First-principles data

DFT (r2SCAN) predicts that LiSr2PuO6 [P21/c, monoclinic] has a volume per atom of 13.5 Å^3/atom.
DFT (r2SCAN) predicts that Nb7O13 [P-1, triclinic] has a volume per atom of 11.8 Å^3/atom.
r²SCAN+rVV10 predicts that Ba3CeTe7 [Imm2] has a volume per atom of 37.8 Å^3/atom.
DFT (r2SCAN) predicts that NiPt6Ga [P4/mmm, tetragonal] has a volume per atom of 14.7 Å^3/atom.
r²SCAN+rVV10 gives MgIn4Bi3 [P-1, triclinic] a volume per atom of 28.8 Å^3/atom.
DFT (r2SCAN) gives BaAg2SiO4 [I-42m] a volume per atom of 14.7 Å^3/atom.
r²SCAN+rVV10 gives NaGaSn2Br6 [R3, rhombohedral] a volume per atom of 33.7 Å^3/atom.
DFT (r2SCAN) gives NaPuO2(CO3) [P63/mmc, hexagonal] a volume per atom of 12.7 Å^3/atom.
DFT (r2SCAN) gives V5Ge2B [I4/mcm, tetragonal] a volume per atom of 12.4 Å^3/atom.
DFT (r2SCAN) gives TiNiRhGa [F-43m, cubic] a volume per atom of 13.4 Å^3/atom.
DFT (r2SCAN) predicts that Bi2Pd3RhO8 [P-1] has a volume per atom of 12.7 Å^3/atom.
DFT (r2SCAN) predicts that Ni6ZnAl [P-6m2] has a volume per atom of 11.0 Å^3/atom.
DFT (r2SCAN) predicts that Ce2RuAl [P63cm, hexagonal] has a volume per atom of 21.7 Å^3/atom.
r²SCAN+rVV10 gives K3Dy2HoS6 [C2/m, monoclinic] a volume per atom of 25.3 Å^3/atom.
r²SCAN+rVV10 predicts that CeBr2Cl [Cmcm, orthorhombic] has a volume per atom of 29.2 Å^3/atom.
DFT (r2SCAN) gives La2Ag5Zn12 [R-3m] a volume per atom of 17.4 Å^3/atom.